Calculated properties

r²SCAN+rVV10 predicts that Cs2(N3)Br (I4/mmm) has a ρ_calc of 3.90 g/cm^3, an E_compound − E_competing phases of 15 meV per atom and a cohesive energy E_c of 3.75 eV atom⁻¹.

r²SCAN+U gives NiSeO3·H2O (Ama2) a ρ_calc of 3.79 g/cm^3 and an E_compound − E_competing phases of -1 meV per atom.

DFT (r2SCAN) predicts that TiV2SnH2 (Ama2) has a ρ_calc of 6.62 g/cm^3, a cohesive energy E_c of 3.97 eV atom⁻¹ and a Fermi-level density of states of 0.28 per eV per atom.

DFT (r2SCAN) gives La3Si2B12 (Cmmm) a ρ_calc of 4.87 g/cm^3, an E_compound − E_competing phases of 25 meV per atom, a cohesive energy E_c of 6.23 eV atom⁻¹ and a Fermi-level density of states of 0.19 per eV per atom.

r²SCAN+U gives Mn5F14 (P-1) a ρ_calc of 3.64 g/cm^3 and a Fermi-level density of states of 0.16 per eV per atom.

r²SCAN+rVV10 predicts that lanthanum orthoferrite (LaFeO3) has a ρ_calc of 6.71 g/cm^3, an E_compound − E_competing phases of -91 meV per atom and a cohesive energy E_c of 6.39 eV atom⁻¹. As measured, it has a density of 6.63 g/cm³ (orthorhombic).

PBE+U gives NiMn2SbO6 (P1) a ρ_calc of 5.59 g/cm^3.

DFT (PBE) gives KCrI3 (Pnma) a ρ_calc of 4.27 g/cm^3, an E_compound − E_competing phases of 93 meV per atom, a cohesive energy E_c of 2.53 eV atom⁻¹ and a Fermi-level density of states of 0.39 per eV per atom.